Calculated properties

inward F diffusion at Cu(100), the most weakly bound atom of an adsorbed layer of 10.2 F atoms/nm² (6 per cell), with the others left on the surface, from its most stable site on the surface to that 2.15 to 4.3 Å deep
functional: rev-vdW-DF2
remark: not checked against measurements; a lower route may have been missed; rough, as the saddle is mainly a motion of other atoms; the saddle leads to a state with another adatom moved
zero-point correction to the barrier: 0 eV
rate prefactor (300 °C): 1.7e+12 s⁻¹

inward diffusion of F at the Sc-terminated ScSi(010) surface, axes c < a < b, the most weakly bound atom of an adsorbed layer of 10.3 F atoms/nm² (6 per cell), with the others left on the surface, from its most stable site on the surface to that up to 2.15 Å deep
functional: rev-vdW-DF2
remark: not checked against measurements; rough, as the saddle is mainly a motion of other atoms; the saddle leads to a state with another adatom moved
zero-point correction to the barrier: -0.01 eV
rate prefactor (300 °C): 5e+12 s⁻¹